Calculated properties

Calculations on 21H-silicon carbide (P3m1, No. 156) (+1.5% biaxial strain in the (0001) plane) with r2SCAN yield a strain perpendicular to the (0001) plane of -0.261 %.

With r2SCAN, we obtain for delta-AuSn (+1% biaxial strain in the (0001) plane) a strain perpendicular to the (0001) plane of -0.614 %.

With r2SCAN, we obtain for hexagonal Al3 Cu1 Li1 Ni1 Y3 (P-62c, No. 190) (+1.6% biaxial strain in the (0001) plane) a strain perpendicular to the (0001) plane of -1.703 %.

Calculations on CSi5 (R32) (-0.5% biaxial strain in the (0001) plane) with HSE06 yield a strain perpendicular to the (0001) plane of 0.121 %.

Calculations on trigonal S4 Te2 Ti3 (P-3m1, No. 164) (-2.25% biaxial strain in the (0001) plane) with r2SCAN+D3(BJ) yield a strain perpendicular to the (0001) plane of 1.167 %.

With r2SCAN, we obtain for hexagonal As1 C1 Hf2 (P6₃/mmc, No. 194) (+1% biaxial strain in the (0001) plane) a strain perpendicular to the (0001) plane of -0.635 %.

With r2SCAN, we obtain for Ni3InSnS2 (R-3m) (+0.75% biaxial strain in the (0001) plane) a strain perpendicular to the (0001) plane of -0.482 %.

With r2SCAN, we obtain for Sc2Ti3N4 (P-3m1) (-1% biaxial strain in the (0001) plane) a strain perpendicular to the (0001) plane of 0.473 %.

With r2SCAN, we obtain for Y4HfZr3O14 (R-3m) (+3% biaxial strain in the (0001) plane) a strain perpendicular to the (0001) plane of -2.145 %.

With r2SCAN, we obtain for trigonal Ba1 La1 P2 Pd2 (P-3m1, No. 164) (-1.2% biaxial strain in the (0001) plane) a strain perpendicular to the (0001) plane of 0.814 %.

With r2SCAN, we obtain for trigonal Mg2 Sn1 Y3 (P-3m1, No. 164) (+1.2% biaxial strain in the (0001) plane) a strain perpendicular to the (0001) plane of -0.326 %.

Calculations on hexagonal Al1 Ru3 Sn1 Y1 (P6₃/mmc, No. 194) (+2.4% biaxial strain in the (0001) plane) with r2SCAN yield a strain perpendicular to the (0001) plane of -1.659 %.

With r2SCAN+D3(BJ), we obtain for trigonal Mo2 S2 Se2 Te2 W1 (P3m1, No. 156) (-3% biaxial strain in the (0001) plane) a strain perpendicular to the (0001) plane of 1.107 %.

With HSE06, we obtain for rhombohedral Ag2 Cl6 K1 P1 (R3, No. 146) (+2% biaxial strain in the (0001) plane) a strain perpendicular to the (0001) plane of -2.565 %.

With r2SCAN+D3(BJ), we obtain for rhombohedral As8 Te3 (R-3m, No. 166) (-4.5% biaxial strain in the (0001) plane) a strain perpendicular to the (0001) plane of 7.880 %.

With PBEsol, we obtain for rhombohedral Cr6 Fe7 (R-3m, No. 166) (-1% biaxial strain in the (0001) plane) a strain perpendicular to the (0001) plane of 0.669 %.